| Crystal | Symmetry | System | Functional | Remark | Result |
|---|---|---|---|---|---|
| ordered Sn0.5Ge0.25Si0.25 | C2 | +1.2% uniaxial strain along [100] | HSEsol | - | theoretical minimum vertical band gap 0.451 eV |
| VHf2S2Se4 | C2 | on the lattice of SnHf2S2Se4 | rVV10 | without LO-TO splitting | maximum zone-center phonon frequency (no LO-TO splitting) 292 cm^-1 |
| WCrN | P4/nmm | - | SCAN | - | electronic density of states near the Fermi level (within about 0.2 eV) 0.396 states/eV per atom |
| LiTlC | F-43m | - | r2SCAN | - | atomic volume 14.3 Å3/atom |
| Mo4C3 | R3m | - | PBEsol | - | E_f -0.05 eV/atom |
| GaAl2N3 | Immm | - | r2SCAN | without LO-TO splitting | maximum zone-center phonon frequency (no LO-TO splitting) 674 cm^-1 |
| YTlTeS | C2/m | - | PBE0@PBE | - | theoretical VBM–CBM gap 2.75 eV |
| ordered Mg2Si0.5Ge0.5 | R-3m | - | r2SCAN | - | unit-cell edge length a 4.485 angstrom; lattice parameter c 21.96 angstrom; volumetric mass density 2.578 g/cm³; avg. NN distance r_NN 2.743 angstrom |
| cubic silicon nitride | - | +5.4% shear strain between [001] and [110] | OFR2 | - | E_strain 25.33 meV per atom; τ 18.00 GPa |
| SrAlSnH | P3m1 | - | PBEsol | - | atomic volume 21.5 Å3/atom |
| Sc3ZnAl2 | P4/mmm | -1.5% biaxial strain in the (110) plane | r2SCAN | - | atomic volume 18.5 Å3/atom |
| Mg4GeSe4S | Cm | - | PBEsol | - | hole effective mass m_h* harmonically averaged over directions 0.208 mₑ; VRH shear modulus G 43.16 GPa; VRH Young's modulus 106.5 GPa; ω_max(Γ) of the simulation cell 248.1 cm^-1; ΔH_mix relative to Mg4GeS5 (I4) and Mg4GeSe5 (I4) 5.902 meV per atom; Poisson's ratio ν_H in the Hill approximation 0.234 |